Calculated properties

polar Pca2₁ ZrO$_{2}$ with cation-site La and anion-site H fractions of 3.12% and 1.56% respectively (relaxed lattice parameters and positions (zero stress), one Zr$_{31}$LaO$_{63}$H SQS, no configurational averaging) was studied in r²SCAN+rVV10, where its mean net Bader charge of La equals 2.12 e, its mean net Bader charge of Zr equals 2.69 e, its mean net Bader charge of O equals -1.34 e and its mean net Bader charge of H equals -0.62 e.